* half-Heusler MgCuSb [F-43m], (110) surface, 6.5 Å film: PET-OMat-S (machine-learned potential) γ_surf 0.76 J/m²
* CaRhP [P213], (001) surface, 6.1 Å film: DFT (r2SCAN) density of states N(E) averaged over approximately EF ± 0.2 eV 0.587 states/eV per atom
* NbMoSe4 [C2/m, #12]: r2SCAN+D3(BJ) lattice parameter a 26.29 Å, b lattice parameter 3.385 Å, c-axis lattice parameter 5.865 Å, crystal density 6.589 g/cm^3, ⟨dNN⟩ 2.545 Å, conventional unit-cell parameter β 102.8 °
* ScIrGa [Pnma], (100) surface, 12.6 Å film: DFT (PBEsol) density of states N(E) averaged over approximately EF ± 0.2 eV 0.625 states/eV per atom